CsCa4P2As in P4/mmm; B3LYP; calculated energy gap 1.76 eV
orthorhombic Ag2FeS4Sn in Fmm2; HSEsol; calculated energy gap 1.66 eV
RbSnP in R3m; HSE06; calculated energy gap 1.26 eV
tetragonal Pb6Te7Zn in I4/mmm; HSE06; calculated energy gap 0.91 eV
monoclinic As2In2KORb in Cm; MS2; calculated energy gap 1.00 eV
monoclinic KLiS2Sn in C2/m, at a pressure of 3 GPa; HSE06; calculated energy gap 2.56 eV
trigonal Al9IrMo2 in P312; HSE06; calculated energy gap 0.00 eV
LaZrAg2Sb2 in P-3m1; r²SCAN; calculated energy gap 0.00 eV
tetragonal Ge2Mo5V in P-4m2; MS-B86bl; calculated energy gap 0.00 eV
K4CuP2S8 in P-1; EV93; calculated energy gap 0.49 eV
hexagonal silica in P6_322; B1WC; calculated energy gap 7.28 eV [observed: SiO2 (phase not stated): band gap = 9.0 eV (indirect)]
monoclinic Mg2STe3Zn2 in Pm; HSE06; calculated energy gap 1.56 eV